Calculated properties

- Ru₃Ti₂Ta (P4/mmm, no. 123): r²SCAN energy of formation -0.70 eV per atom
- TaTi2C2N (P3m1): SCAN energy of formation -1.17 eV per atom
- TaBiO5 (P4/n): vdW-DF3-opt2 theoretical smallest direct gap 0.648 eV
- Ga₄Te₃Se (P3m1, no. 156): TASK (remark: doubtful) mean electron mass 0.22 electron masses
- GaNi₂Mg (P4/mmm, no. 123), in the unit cell of MgPd₂Ga: HSE06 (remark: without LO-TO splitting) top optical phonon 257 cm⁻¹
- chalcopyrite beryllium silicon nitride (I4̄2d, no. 122), under an applied pressure of 7.5 GPa: GGA-PBEsol lowest optical phonon at the zone centre (negative if imaginary) 429.5 cm⁻¹, mean lattice thermal conductivity at 300 K 231.3 W/(m K), lattice thermal conductivity across the c axis at 300 K 220.7 W/(m K), lattice thermal conductivity along the c axis at 300 K 252.6 W/(m K), mean lattice thermal conductivity at 300 K with a single isotope of each element 244.2 W/(m K)
- Ti₂Ge₅C₇ (R3m, no. 160), biaxial ε_∥ = +2.4%, (0001) plane: HSE06 theoretical smallest direct gap 2.471 eV
- Mg3Ir2Cu (Cmmm): PET-OMat-S (machine-learned potential) (remark: without LO-TO splitting) top optical phonon 353 cm⁻¹
- gamma-germanium telluride (Pnma, no. 62), biaxial ε_∥ = +2%, (001) plane: rVV10 (remark: without LO-TO splitting) top optical phonon 146 cm⁻¹ [measured: unstrained GeTe (rhombohedral, R3m): highest zone-centre phonon = 123 cm⁻¹ (A1 mode, Raman)]
- BaIr2BP (I4mm): SevenNet-l3i5 (machine-learned potential) energy of formation -0.74 eV per atom
- Sr₂GeSe₄ (Ama2, no. 40), -2.25% equibiaxial strain in (001), other strain components zero: r²SCAN lowest optical phonon at the zone centre (negative if imaginary) 43.37 cm⁻¹, mean electronic relative permittivity 5.615, long-wavelength refractive index (mean over directions) 2.370
- 1T-manganese diselenide (P3̄m1, no. 164), biaxial ε_∥ = +1.5%, (0001) plane: r²SCAN+rVV10+SOC density of states within about 0.2 eV of the Fermi level 0.279 states/eV per atom, largest spin moment on one atom 3.487 μB, largest orbital moment on one atom, in size 0.024 μB [measured: unstrained MnSe2 (cubic, Pa-3): ordered moment = 5 μB (for Mn, 4.2 K)]